Calculated properties

non-crystalline Al0.59Si0.24Li0.17O1.45 by r2SCAN+rVV10 (remark: a learned potential made the glass) => mass density (ρ) 2.74 g/cm3
non-crystalline Te–O (33.3 at.% Te and 66.7 at.% O), F_O defect, site-averaged, EF at the VBM, chemical potentials referenced to molecular F2 and O2 by HSE06 (remark: this method failed its lab check; a learned potential made the glass) => formation energy for q = +1 -3.02 eV, formation energy for q = 0 -0.06 eV
non-crystalline Si0.55Ge0.34Ca0.11O1.89 by r2SCAN+rVV10 (remark: a learned potential made the glass) => mass density (ρ) 2.948 g/cm3, elastic modulus 61.738 GPa, mean coordination of the cations 4.269, average bond length d_avg 1.790 Å, per-atom formation energy -2.570 eV/atom
amorphous Si21S58Se21 by r2SCAN+rVV10 (remark: a learned potential made the glass; this method failed its lab check; its conductivities tend to be low) => thermal conductivity at 600 K from Allen-Feldman theory 0.172 W/(m K)